DFT results

| formula | symmetry | system | functional | remark | result |
|---|---|---|---|---|---|
| gas-phase dissociative ionization e⁻ + Me2NNH2 → CH3N(CH2)NH2 + H⁺ + 2 e⁻ | - | parent molecule: 1,1-dimethylhydrazine | CCSD(T)//ωB97X-D3(BJ) | - | thermochemical threshold energy at 0 K 17.57 eV |
| an isolated pair of neutral F and Cs atoms | - | lowest electronic state found, spin-unrestricted | scalar-relativistic r2SCAN | - | net number of unpaired spins (1.1 Å apart) 0.00; net number of unpaired spins (1.2 Å apart) 0.00; net number of unpaired spins (1.3 Å apart) 0.00; net number of unpaired spins (1.4 Å apart) 0.00; net number of unpaired spins (1.5 Å apart) 0.00; net number of unpaired spins (1.6 Å apart) 0.00 |
| pre-reaction adduct for gas-phase formation of H2O and Si(OSiH3)3(SCH2CH3) from CH3CH2SH and Si(OH)(OSiH3)3 | - | singlet; second reactant: a molecular model of a lone silanol; surface modeled: silica | ωB97M-V//ωB97X-D3(BJ) | not checked against measurements | enthalpy at 298 K relative to the separated reactants -27.9 kJ/mol |
| amorphous In-Zn-O with In:Zn = 5:1 | - | O atom (bonded to 3 In and 1 Zn; 2.79 Å from the defect) at an O vacancy holding two H (charge 0; as two H on metals; the missing O was bonded to 4 In and 1 Zn; nearest metals Zn at 1.7 Å, In at 2.4 Å, In at 2.6 Å, In at 2.7 Å and In at 2.7 Å) | HSE06 on r2SCAN geometries | such values missed their lab check; a learned potential made the glass | quadrupole coupling C_Q of ¹⁷O -1.97 MHz |
| disilicon dinitride oxide | Cmc21 | Ta substitutional on Si, growth conditions chosen to minimise the dopant's formation energy, chemical potentials of -1.46 eV (Ta) and -1.41 eV (Si) referenced to the elements | r2SCAN with HSE06 band edges | not converged with the cell's size; not checked against measurements | formation energy with Fermi level at valence band top (charge +1) -0.85 eV; formation energy with Fermi level at valence band top (charge 0) 3.00 eV; formation energy with Fermi level at valence band top (charge -1) 8.35 eV; formation energy with Fermi level at valence band top (charge -2) 13.19 eV; formation energy with Fermi level in mid gap 2.45 eV |
| amorphous SiO2 with 4.1 Si-CH3 per nm² | - | etch step (*O)2Si(CH3)2 + HF(g) → (*O)2SiF(CH3) + CH4(g) (HF replacing CH3), at the Si that starts bonded to O at 1.64, O at 1.65, C at 1.84 and C at 1.85 Å, whose 1.84 Å bond breaks, 1.45 nm² cell | HSE06-D3(BJ)//r2SCAN+rVV10 | r2SCAN+rVV10 missed its lab check on barriers; may include the release of crowding strain; one patch of a glass that a learned potential made; one site of one small amorphous model | activation barrier (from the adsorbed state) 1.93 eV; transition-state energy (relative to the separated reactants) 1.54 eV; reverse barrier (from the adsorbed products) 3.81 eV |
| non-crystalline HfO2 with 6.7 surface OH groups per square nanometer | - | reaction HfCl4 → HfCl3* + Cl*, A = 1.19 nm² per cell | optB88-vdW//r2SCAN+rVV10 | r2SCAN+rVV10 missed its lab check on barriers; one patch of a glass that a learned potential made | activation barrier (from the adsorbed state) 0.59 eV; transition-state energy (relative to the separated reactants) -2.00 eV |
| SiMe3Cl adsorbed on diamond(100)-(2×1), with one H on each dimer atom | - | 0.99 intact molecules per nm² | RPBE-D3//r2SCAN+rVV10 | not checked against measurements | adsorption energy (negative if bound) -0.36 eV |
| the gas-phase dissociation Et2S⁺ → CH3CH2S⁺ (rearranged) + C2H5 | - | parent molecule: diethyl sulfide | ωB97M-V//ωB97X-D3(BJ) | not checked against measurements | dissociation energy at 0 K 1.87 eV |
| the reaction Al(N(CH3)2)2(Cp)* → Al(N(CH3)2)(Cp)* + N(CH3)2* on Al/Co-terminated CoAl(110) | - | - | optB88-vdW//rev-vdW-DF2 | this method puts whole depositions too far uphill; the program warned about an electronic state | reaction energy (each species adsorbed separately) 0.06 eV |
| gaseous PdF3⁺ | - | singlet, cation of: palladium trifluoride | ωB97X-D3(BJ) | a ground state's spin is unsure | harmonic wavenumber (mode 1 of 6 in ascending order) 131 cm-1; harmonic wavenumber (mode 2 of 6 in ascending order) 153 cm-1; harmonic wavenumber (mode 3 of 6 in ascending order) 157 cm-1; harmonic wavenumber (mode 4 of 6 in ascending order) 722 cm-1; harmonic wavenumber (mode 5 of 6 in ascending order) 728 cm-1; harmonic wavenumber (mode 6 of 6 in ascending order) 729 cm-1 |
| the gas-phase dissociative ionization e⁻ + SnMe2(NMe2) → SnMe2⁺ + NMe2 + 2 e⁻ | - | - | B2GP-PLYP-D3(BJ)//ωB97X-D3(BJ) | not checked against measurements | thermochemical threshold energy at 0 K 9.25 eV |